Simulation summary

HSE06 on r2SCAN geometries predicts that an O atom (bonded to 2 Ga and 1 Zn; 2.58 Å from the defect) at an O vacancy holding one H (charge -1; as H on metal; the missing O was bonded to 2 Ga and 1 Zn; nearest metals Ga at 1.6 Å, Zn at 1.7 Å, Ga at 2.1 Å, Ga at 3.1 Å and Zn at 3.5 Å) in a-InGaZnO4 model prepared by cooling at 3 K/ps (remark: such values missed their lab check; a learned potential made the glass; it may ionize in a larger cell; metals trap two of the electrons, and in HSE06 such forms are almost never as stable as charge +1) has a ¹⁷O NMR quadrupolar coupling parameter C_Q of 4.76 MHz.
PBEsol on rescaled r2SCAN geometries predicts that a free-standing (010) nanofilm (thickness 0.67 nm) of orthorhombic nickel monosilicide (space group No. 62) (4 atomic layers, with 3.5 F atoms/nm² adsorbed in an ordered layer on the top face) (remark: this method missed its lab check on elements' work functions) has a mean work function φ (upper and lower surfaces) of 5.07 eV.
r2SCAN gives an O atom (bonded to 4 In; 2.82 Å from the defect) at an O vacancy (charge +2; the missing O was bonded to 2 In and 1 Zn; nearest metals Zn at 2.1 Å, In at 2.4 Å, In at 2.4 Å, Zn at 3.0 Å and In at 3.3 Å) in amorphous In-Ga-Zn-O (In:Ga:Zn = 5:1:6) (remark: not checked against measurements; a learned potential made the glass; includes a lasting rearrangement of the glass; without the cell's charged background, about 0.2 eV higher per unit of positive charge; with the core hole its sign may differ) an initial-state chemical shift of the O 1s binding energy from its mean in the defect-free film of 0.46 eV and an initial-state chemical shift of the O 1s XPS binding energy from the same atom's defect-free value of -0.07 eV.
HSE06 gives Mn_Si in diamond cubic silicon (remark: less sure for a partly filled d or f shell; this method missed its lab check) an ε(0/1+) − Ev of 0.15 eV, an Ec − ε(0/1+) of 0.99 eV, an ε(1-/0) − Ev of 0.69 eV and an Ec − ε(1-/0) of 0.45 eV. When Si (Fd-3m) is measured, the defect level above the valence band is 0.39 eV (for Mn, substitutional Mn, single donor (0/+)), the defect level below the conduction band is 0.43 eV (for Mn, donor), the defect level below the conduction band is 0.43 eV (for Mn, acceptor, substitutional) and the defect level below the conduction band is 0.43 eV (for Mn, acceptor, substitutional Mn).
RPBE predicts that tetragonal tungsten disilicide (space group No. 139) (C11b structure, in compression along [100], other stresses relaxed) (remark: past the first instability in r2SCAN) has a compressive true stress σ_true at 16% compressive strain of 10.3 GPa.
harmonic transition-state theory on RPBE//rev-vdW-DF2 gives Mo(C6H6)_ads → Mo_ads + C6H6_ads on molybdenum (110) a log10 of the forward rate constant in s⁻¹ at 200 °C of 9.5, a log10 of the forward rate constant in s⁻¹ at 300 °C of 10.1, a log10 of the forward rate constant in s⁻¹ at 400 °C of 10.6 and a log10 of the reverse rate constant in s⁻¹ at 300 °C, per site at unit coverages of 8.8.
ωB97M-V//r2SCAN+rVV10 predicts that imidazole adsorbed on bare Cu2O(111) (coverage 0.81 per nm², intact) has an adsorption energy E_ads (negative = exothermic) of -2.10 eV.
r2SCAN + T-matrix and Boltzmann transport gives C_O in α-alumina (charge -1, 1 unpaired electron, no free-carrier scattering, 1e20 defects/cm³, averaged over directions) (remark: this method missed its lab check on dopants that give free carriers; the defect's scattering is probably a little low; leaves out scattering by the defect's spin or reorientation) a 300 K lattice thermal conductivity with phonon MFPs boundary-limited to 20 nm of 12.3 W m⁻¹ K⁻¹, a 300 K lattice thermal conductivity with phonon MFPs boundary-limited to 100 nm of 20.7 W m⁻¹ K⁻¹ and a 300 K lattice thermal conductivity with phonon MFPs boundary-limited to 1000 nm of 30.9 W m⁻¹ K⁻¹.
r2SCAN+rVV10//rev-vdW-DF2 predicts that CH3NC(CH3)N adsorbed at the Ru/Si-terminated (110) face of CsCl-type RuSi (remark: the same calculation in rev-vdW-DF2 missed its lab check) has an energy of formation from CH4(g), NH3(g) and H2(g) of 3.48 eV.
optB88-vdW//rev-vdW-DF2 predicts that CH adsorbed on Ru(0001) (remark: the same calculation in rev-vdW-DF2 missed its lab check) has a formation energy (reference species: CH4(g), H2(g)) of 0.49 eV.
RPBE//r2SCAN+rVV10 gives the reaction O-HfBr3* + NH3 → O-HfBr2(NH2)* + HBr (co-reactant's ligand exchange; following O-H* + HfBr4 → O-HfBr3* + HBr; the grafted Hf is bonded to one O and one OH of the surface) on α-cristobalite SiO2(101) with 4.9 Q3 silanols (single Si-OH) per nm² (1.63 nm² cell) (remark: not checked against measurements) an adsorption energy prior to reaction, negative for binding of -0.74 eV, a reaction energy with both reactants and products at infinite separation of 0.87 eV, an overall reaction energy at the best site found, separated reactants to separated products of 0.66 eV, a reaction energy ΔE, separated reactants → adsorbed products (before desorption) of 0.64 eV and an E_des of the gaseous product of 0.23 eV.
ωB97M-V/C-PCM//B3LYP-D4 with no outer waters predicts that the aqueous equilibrium [Co(H2O)6]²⁺ + H2NSO3⁻ ⇌ [Co(H2NSO3)(H2O)5]⁺ + H2O (ligand, in any protonation state: sulfamate) (remark: the same calculation in ωB97M-V/SMD missed its lab check) has a log₁₀ K_bind (25 °C) of 5.3.
HSE06 gives Ca/Ti co-substituted wurtzite Al0.75Sc0.25N with cation-site fractions of 8.33% Ca and 8.33% Ti (stress-free, one quasi-random Al28Sc12Ti4Ca4N48 cell) an ε11^S (static, ⊥ c) of 9.96 and a low-frequency dielectric constant for E ∥ c, clamped cell of 14.02.
optB88-vdW//rev-vdW-DF2 predicts that *Al(CH3)2ClI + *TiI3 → *Ti(CH3)I3 + *Al(CH3)ClI on Al-terminated Al3Ti(110) (remark: this method puts whole depositions too far uphill) has a reaction energy for separately adsorbed reactants and products of -0.29 eV.
ωB97X-D3(BJ) predicts that gaseous [(InF3)2]⁺ (doublet, rearranged, cation of: indium trifluoride dimer) has a min. Hirshfeld spin on one F atom of 0.00 and a highest F Hirshfeld spin population of 0.50.
r2SCAN predicts that Ti substituting for Cu at the (211) twin boundary in θ-CuAl2 (substituting on the most open Cu site, one solute atom per 0.74 nm²) (remark: not checked against measurements; the solute has traded sites with a host atom; the solute relaxes over 1 Å off that site) has a segregation energy E_seg (zero: solute substituting in bulk CuAl2, negative: bound) of -1.16 eV.
rev-vdW-DF2 gives the band of the skeletal bend at Hf bonded to seven O (mixed with the Mo-C stretch of C bonded to Mo and O; one mode per cell) at the reacting site after the step Mo(CO)6 → Mo(CO)5* + CO on HfO2(-111) (monoclinic, hydroxylated, terminal OH 2.3/nm², bridging OH 2.3/nm²) (1.3 nm² cell) (remark: not checked against measurements; the product may have lower forms) an IR intensity per cell with the field normal to the surface of 3.5 km/mol.
r2SCAN gives wurtzite-structure Al0.67Sc0.33N with 25% of its cation sites occupied by Ga (stress-free, one quasi-random Al20Sc16Ga12N48 cell, uniform polarization reversal through the layered hexagonal structure) (remark: the same calculation in r2SCAN+rVV10 missed its lab check; real films switch at far lower fields) an intrinsic coercive field for forward switching, from the steepest slope of the energy path of 17.0 MV/cm and an intrinsic switching field from the maximum slope of the energy path, backward of 17.6 MV/cm.
RPBE//r2SCAN+rVV10 gives the reaction AsH3(g) → AsH2* + H* (dissociative adsorption) at the two atoms of one dimer (bare Si and bare Si) on clean Si(001)-2×1, with one As atom in the nearest like top site that isn't bonded to the site (2.36 nm² cell) (remark: r2SCAN+rVV10 missed its lab check on barriers; a lower path may exist) an ETS relative to separated reactants of 0.13 eV and an Ea,rev of 2.07 eV.
ωB97X-D3(BJ) gives gaseous ZnEt(SMe) (name: ethyl(methanethiolato)zinc) a Zn partial atomic charge (Hirshfeld) of 0.46 e, a charge on the ethyl moiety from Hirshfeld population analysis of -0.21 e and a Hirshfeld charge on the methanethiolato ligand of -0.26 e.
HSE06 predicts that As on Zr's site in monoclinic ZrO2 (space group P21/c) (charge 0, spin 1/2, about C1 symmetry, nucleus: O with 1 As at 1.81 Å and 2 Zr at 2.16 to 2.21 Å, 1.81 Å from the atom with the most spin) (remark: this charge is never the stable one) has a ¹⁷O hyperfine coupling (Axx + Ayy + Azz)/3 of -44.9 MHz, a ¹⁷O anisotropic HFCC A_aniso (A∥ = A_iso + 2A_aniso) of -22.3 MHz, an e²qQ/h for ¹⁷O of -6.50 MHz, an asymmetry parameter η of 0.26, a Voronoi atomic spin population ρ of 0.127 electrons and a spin-up minus spin-down s occupation in the atom's PAW sphere of 0.006 electrons.
CCSD(T)//ωB97X-D3(BJ) gives the gas-phase dissociative ionization e⁻ + TaCl(OEt) → TaCl⁺ + OEt + 2 e⁻ (remark: not checked against measurements; a ground state's spin is unsure; a structure keeps a stray imaginary mode) a thermochemical threshold Eth(0 K) of 13.03 eV.
r2SCAN gives O substituting for As at the (110) antiphase boundary in cubic indium arsenide (space group No. 216) (after sliding sideways from the ideal structure, charge +1) (remark: the charge may not stay on the guest) a Q_Bader(O), site nearest the fault plane of -1.25 e, a d_min(O–X) at the site nearest the fault plane, X = any neighboring atom of 2.123 Å, a net atomic charge of O from Bader analysis, far from the fault of -1.25 e and a shortest bond length of O in the bulk-like region away from the fault of 2.335 Å.
r2SCAN-D4//ωB97X-D3(BJ) gives ReOF⁺ formation from gas-phase ReOF2 (e⁻ + ReOF2 → ReOF⁺ + F + 2e⁻) (remark: not checked against measurements) a thermochemical threshold Eth(0 K) of 14.64 eV.
RPA@PBEsol//r2SCAN+rVV10 gives RuCp2 adsorbed on bare TiN(100) (coverage 0.86 per nm², intact) (remark: not checked against measurements) an adsorption energy E_ads (negative = exothermic) of -0.57 eV.
PBE0-D3(BJ)//ωB97X-D3(BJ) gives the gas-phase ion-pair formation e⁻ + CoO(OH)2 → Co(OH)2⁺ + O⁻ + e⁻ (remark: not checked against measurements) a thermochemical threshold Eth(0 K) of 10.09 eV.
harmonic transition-state theory on rev-vdW-DF2 gives the surface reaction CH2CCC_ads → CH2C_ads + C2_ads at the Co/Si-terminated (100) surface of CoSi (remark: this method missed its lab check on barriers) a log10 of the forward rate constant in s⁻¹ at 200 °C of 0.8, a log10 of the forward rate constant in s⁻¹ at 300 °C of 3.0, a log10 of the forward rate constant in s⁻¹ at 400 °C of 4.5 and a log10 of the reverse rate constant in s⁻¹ at 300 °C, per site at unit coverages of 8.3.
r2SCAN gives a Ga atom (neighbours O at 1.82, 1.87, 1.92 and 1.96 Å; nearest metal Ga at 3.03 Å; 2.44 Å from the defect) at an O vacancy (charge +2; the missing O was bonded to 3 Ga; nearest metals Ga at 2.0 Å, Ga at 2.2 Å, Ga at 2.4 Å, Zn at 3.1 Å and Ga at 3.1 Å) in amorphous ternary oxide containing gallium and zinc in a mole ratio of 2 to 1 (remark: not checked against measurements; a learned potential made the glass; without the cell's charged background, about 0.2 eV higher per unit of positive charge; with the core hole its sign may differ) an initial-state chemical shift of the Ga 1s binding energy from its mean in the defect-free film of 1.13 eV and an initial-state chemical shift of the Ga 1s XPS binding energy from the same atom's defect-free value of 0.83 eV.
rev-vdW-DF2 gives SiH3I bound to the Si-terminated (210) face of TiSi (unit cell with b < c < a) a ΔZPVE on adsorption of 0 eV, a net charge of the adsorbed species by Bader analysis of -0.68 e, an adsorbate-induced work function change, one adsorbate per 0.97 nm² of 0.16 eV and a highest harmonic vibrational frequency of the adsorbate of 2147 cm-1.
LDA predicts that P42/nmc tetragonal ZrO2:(Al,F), Al on 6.25% of cation sites, F on 3.12% of anion sites (stress-free, one quasi-random Zr30Al2O62F2 cell) (remark: not checked against measurements) has a short lattice constant of the pseudocubic cell of 5.021 Å, an intermediate axis length of the pseudocubic unit cell of 5.022 Å and a largest pseudocubic lattice parameter of 5.121 Å.
harmonic transition-state theory on RPBE//rev-vdW-DF2 predicts that SiFN(CH3)2* dissociation to N(CH3)2* + SiF* on Si-terminated MoSi2(112) (tetragonal phase) (remark: the surface itself rearranges) has a log10 of the forward rate constant in s⁻¹ at 200 °C of 13.0, a log10 of the forward rate constant in s⁻¹ at 300 °C of 13.1, a log10 of the forward rate constant in s⁻¹ at 400 °C of 13.1 and a log10 of the reverse rate constant in s⁻¹ at 300 °C, per site at unit coverages of 9.8.
ωB97X-D3(BJ) gives gaseous GeCl3(acac)⁺ (doublet, rearranged, cation of: (acetylacetonato)trichlorogermane) a ZPE of 3.151 eV.